Simulation summary

Q: What does r²SCAN give for HfSn3O8 (Immm, No. 71)?
A: The volume is 12.2 Å³/atom.